Calculated properties

CuAu<sub>3</sub>Ag<sub>2</sub>Sn<sub>2</sub> (No. 224) / r2SCAN meta-GGA / volume 18.5 Å³ per atom
SiP<sub>2</sub> (silicon diphosphide) (No. 55), neutral interstitial Si, 48-atom supercell, P-rich conditions / PBEsol+D3 (remark: doubtful: it includes the strain energy of another functional's geometry) / formation energy 2.33 eV
rock-salt manganese(II) oxide / optB88-vdW (remark: not the ground state) / magnetic moment 2.36 μB per atom
ordered InSb<sub>0.25</sub>As<sub>0.75</sub> (No. 215) / WC / energy of mixing from InSb and InAs in the F-43m structure 16.89 meV/atom
PbSn4Se5 (I4/mmm), (100) surface, 6.3 Å film / DFT (PBEsol) / mean distance to the nearest neighbour 2.821 Å / distance between the film's outermost nuclei 4.101 Å / shortest distance between two atoms 2.702 Å
HfSSe (No. 186), nanosheet, 3-layer-thick film / PBE+D3(BJ) / mean distance to the nearest neighbour 2.603 Å / height between the outermost atoms 15.78 Å / mean spacing of the layers 6.263 Å
WRuSi (No. 157), Ge at the Si position (3-fold site), substituted fraction x = 1/9 / r2SCAN meta-GGA / substitution energy 1.17 eV
Nb<sub>2</sub>Se<sub>3</sub> (No. 2) / DFT (PBE) / density of states within about 0.4 eV of the Fermi level 0.484 states/eV per atom
Cd2TiSnO6 (R3) / DFT (PBEsol) / density 6.506 g/cm³ / mean distance to the nearest neighbour 2.025 Å / lattice constant a 5.380 Å / lattice constant c 14.89 Å / mean distance from Ti to its 6 nearest neighbours 1.989 Å / mean distance from Sn to its 6 nearest neighbours 2.084 Å
sanmartinite (zinc tungstate), (001)-oriented surface, 7.4 Å thick film / DFT-LDA (remark: doubtful: it includes the strain energy of another functional's geometry) / surface energy 1.61 J/m²
Cs6ZnSe4 (P63mc) / DFT (PBE) / hole mass (harmonic mean over directions) 1.728 m_e
InGaAl2O6 (R32) / AM05 / electron effective mass 0.27 electron masses
Zr<sub>2</sub>CoNi<sub>3</sub>Si<sub>4</sub> (No. 21) / SevenNet-l3i5 (machine-learned potential) / bulk modulus 185 GPa
ordered ZnS<sub>0.6</sub>Se<sub>0.4</sub> (No. 160) / HSE06 hybrid DFT / calculated band gap 2.87 eV
(0001) beta-silicon nitride surface (No. 176), 7.3 Å thick film / DFT (PBEsol) (remark: doubtful: it includes the strain energy of another functional's geometry) / surface energy 2.90 J/m²; vs experiment: Si3N4 (phase not stated): mean surface energy 1.8 J/m² (powder, clean, not oxidised)
CdZnSeTe (No. 156) / DFT (PBEsol) / lattice constant a 4.282 Å / lattice constant c 7.024 Å